Simulation summary

According to DFT-PBEsol, a (001)-oriented surface of Nb₂Ru intermetallic (I4/mmm) (d_slab = 4.8 Å) has a calculated band gap Eg of 0.00 eV.